Simulation summary

crystal & symmetry & system & theory & remark & E$_{vac}$ − E$_F$ [eV] \\
\hline
Cu$_8$Rh(1 1 0) & I4/mmm, #139 & 21.5 Å thin film & DFT-r2SCAN & - & 4.58 \\
Ir$_2$Cr(10$\bar{1}$0) & P$\bar{6}$2m, #189 & 12.4 Å thin film & DFT-PBEsol & - & 5.07 \\
Mo$_{10}$Ta(1 1 0) & C2/m, #12 & 12.4 Å thin film & r²SCAN+SOC & - & 3.98 \\
2H-MoSSe & P63mc & sheet, 4 layers & r²SCAN+D3(BJ) & doubtful & 6.03 \\
Rh$_5$Cr(10$\bar{1}$0) & P$\bar{6}$2m, #189 & 8.0 Å thin film & HSE12s & - & 4.10 \\
InCu$_5$(10$\bar{1}$0) & P$\bar{6}$2m, #189 & 15.9 Å thin film & SG4 & - & 4.34 \\
TiZr$_2$Se$_3$Te$_3$ & Cm, #8 & two-dimensional (2D) nanosheet, layer count 2 & DFT (LDA) & - & 5.28 \\
SnCoHf$_2$(0 1 0) & P2$_1$/m, #11 & 3.6 Å thin film & DFT-r2SCAN & - & 3.81 \\
AgAuPt$_2$Sc$_4$(11$\bar{2}$0) & R$\bar{3}$m, #166 & 9.3 Å thin film & DFT-r2SCAN & - & 3.59 \\
Hf$_4$GeC$_2$Bi(11$\bar{2}$0) & P$\bar{6}$m2, #187 & 6.7 Å thin film & DFT-r2SCAN & - & 3.66 \\
HfPdSi & Pnma & (001) surface, 7.5 Å film & DFT-PBEsol & - & 4.00 \\
Al$_4$Cu$_2$Ti(11$\bar{2}$0) & R3m, #160 & 7.0 Å thin film & DFT-HSE06 & - & 3.90 \\
Cu$_5$Mo(1 1 0) & P4/mmm, #123 & 3.6 Å thin film & DFT-r2SCAN & - & 4.55 \\
VCo3 & Pm-3m & (311) surface, 5.2 Å film & DFT-PBEsol & doubtful & 4.48 \\
CaLa2Zn & P4mm & (110) surface, 12.9 Å film & DFT-PBEsol & - & 2.94 \\
PdSr$_2$(0 0 1) & Pnma, #62 & 19.3 Å thin film & r²SCAN+SOC & - & 2.52 \\
Co$_2$TiSi & - & film, in (110) orientation,, about 8 Å thick, with rhodium in place of the outermost cobalt & SOGGA & - & 4.37 \\
SnIn$_2$ZnSr(1 0 0) & I4mm, #107 & 9.5 Å thin film & r²SCAN+D3(BJ) & - & 3.95 \\
Fe$_8$N & - & film, in (101) orientation,, about 8 Å thick, with aluminum in place of the outermost iron & DFT-r2SCAN & - & 4.59 \\
Ru$_2$Cr(1 0 0) & Pnma, #62 & 10.3 Å thin film & rev-vdW-DF2 & - & 4.72 \\
Cu$_3$VO$_6$(1 0 0) & Cmc2$_1$, #36 & 7.9 Å thin film & DFT-PBEsol & doubtful & 6.64 \\
MoV$_2$Ti & - & film, in (110) orientation,, about 9 Å thick, with zirconium in place of the outermost titanium & HISS & - & 4.33 \\
Cu$_6$La$_2$Sr & - & film, in (10$\bar{1}$0) orientation,, ~13 Å thick ({11-20} of the parent hexagonal lattice), outermost Cu replaced by Ag & WC & - & 3.35 \\
AlB$_2$PAs$_2$(1 0 0) & Imm2, #44 & 5.3 Å thin film & SCAN & - & 5.50 \\